r2SCAN run on ordered Sn0.5Ge0.5Bi2Se4, nanosheet, biaxially strained in plane by +1% finished: energy relative to the unstrained cell = 1.233 meV/atom, mean in-plane stress, positive in tension = 1.017 N/m
vdW-DF-cx run on villiaumite (sodium fluoride), +1% [110] uniaxial strain finished: energy relative to the unstrained cell = 0.252 meV/atom, uniaxial stress, positive in tension = 0.631 GPa
LDA+SOC run on In3SbP2 in I-4m2, -1.5% biaxial strain in the (110) plane finished: energy relative to the unstrained cell = 3.100 meV/atom, mean in-plane stress, positive in tension = -1.222 GPa
PBE+D3(BJ) run on ordered GaTe0.25Se0.75 in P3m1, biaxially strained by -1% in the (0001) plane finished: energy relative to the unstrained cell = 1.695 meV/atom, mean in-plane stress, positive in tension = -1.069 GPa
PBE+D3 run on dicopper tin trisulfide in Cc, biaxially strained by +0.8% in the (100) plane finished: energy relative to the unstrained cell = 1.123 meV/atom, mean in-plane stress, positive in tension = 1.094 GPa
RPBE run on Pb2ZrTiO6 in Pmm2, +1% biaxial strain in the (010) plane (remark: doubtful: it includes the strain energy of another functional's geometry) finished: energy relative to the unstrained cell = -2.968 meV/atom
PET-MAD-S 1.6 (machine-learned potential) run on BeCd4Zn3Te8 in Pm, biaxially strained by -1% in the (100) plane finished: energy relative to the unstrained cell = 1.398 meV/atom, mean in-plane stress, positive in tension = -0.736 GPa
PBEsol+U run on cubic BTO, biaxially strained by +2% in the (001) plane finished: energy relative to the unstrained cell = 10.05 meV/atom, mean in-plane stress, positive in tension = 6.269 GPa
PBEsol run on SnSi5Ge6 in Pmm2, uniaxial [010] strain of +1.5%, laterally clamped finished: energy relative to the unstrained cell = 2.341 meV/atom, uniaxial stress, positive in tension = 2.226 GPa
GFN1-xTB (tight binding) run on ordered Zr0.25Ti0.75N in Cmmm, +1.6% biaxial strain in (001), no Poisson relaxation finished: energy relative to the unstrained cell = 8.873 meV/atom, mean in-plane stress, positive in tension = 8.187 GPa
SevenNet-0 (machine-learned potential) run on La3FeAl2O9 in P4/mmm, biaxially strained by -2% in the (110) plane finished: energy relative to the unstrained cell = 10.40 meV/atom, mean in-plane stress, positive in tension = -7.460 GPa
MACE-MPA-0 (machine-learned potential) run on lanthanum indate in R-3c, uniaxial [0001] strain of +2%, laterally clamped finished: energy relative to the unstrained cell = 3.167 meV/atom, uniaxial stress, positive in tension = 3.459 GPa
r2SCAN+D4 run on gamma-gallium selenide in R3m, biaxially strained by +1.5% in the (0001) plane finished: energy relative to the unstrained cell = 4.121 meV/atom, mean in-plane stress, positive in tension = 1.750 GPa
PBEsol run on Fe6Ga2C in P4/mmm, -1.2% biaxial strain in the (100) plane (remark: doubtful) finished: energy relative to the unstrained cell = 4.282 meV/atom
PET-OMat-S (machine-learned potential) run on zinc-blende gallium arsenide, +1.5% biaxial strain in (001), no Poisson relaxation finished: energy relative to the unstrained cell = 4.360 meV/atom, mean in-plane stress, positive in tension = 1.899 GPa
PBE run on YInSc5N7 in Cm, biaxially strained by -2% in the (001) plane finished: energy relative to the unstrained cell = 12.20 meV/atom, mean in-plane stress, positive in tension = -8.270 GPa